When orthorhombic PrIn2Cl5 [No. 62] is calculated with r2SCAN+rVV10, the Pugh's ratio B/G is 2.26, the speed of sound (longitudinal) is 3.08 km/s, the transverse acoustic velocity is 1.62 km/s, the Debye sound velocity v_D is 1.82 km/s, the T_D is 179 K and the theoretical minimum κ_L is 0.38 W/m·K.